In the lab, InVO4 (phase not stated) shows a density of 4.61 g/cm³ (crystalline phase). Calculations on wolframite-type InVO4 [P2/c] with DFT-r2SCAN yield a density of 5.79 g/cm³, an energy above competing phases of 56 meV/atom and a cohesive energy of 5.28 eV/atom.
With DFT-r2SCAN, we obtain for CuPt7Lu6(10-10) surface [R-3] a surface energy of 1.36 J/m2.
With DFT-r2SCAN, we obtain for SnPbPd3Ge [Pnma] a volume of 19.2 Å³/atom.
Calculations on (NH4)3RbSn4Cl12 [P1] with r2SCAN+rVV10 yield a magnetic moment of 0.00 μB/atom.
Calculations on InAgSiSe4 [I-4] with DFT-r2SCAN yield a formation energy of -0.53 eV/atom.
With r2SCANh, we obtain for InCd8Cu15Si8Te8S24 [P1] a density of 4.83 g/cm³ and an energy above competing phases of 78 meV/atom.
With DFT-r2SCAN, we obtain for CrAlO3 [R3c] a bulk modulus of 244 GPa.
With r2SCAN+U, we obtain for NiMgSb2O7(011) surface [P-1] (on: cation) an adsorption energy of CO on a metal or metalloid ion of -0.66 eV, an adsorption energy of H2O on a metal or metalloid ion of -1.51 eV and an adsorption energy of CO on a metal or metalloid ion less that of H2O of 0.85 eV.
Calculations on In2MgTe4 [Pmn2_1] with DFT-HSE06 yield a computed least direct gap of 1.64 eV.
With DFT-r2SCAN, we obtain for AlScMg2O5(130) surface [Cmcm] a semilocal ionisation energy of 5.76 eV and a semilocal electron affinity of 1.34 eV.
Calculations on TaCaAsO6 [Pna2_1] with DFT-r2SCAN yield a volume of 11.4 Å³/atom.
Calculations on Ru12Tl12O41 [Imm2] with DFT-r2SCAN (remark: the magnetic order is undecided) yield a magnetic moment of 0.06 μB/atom.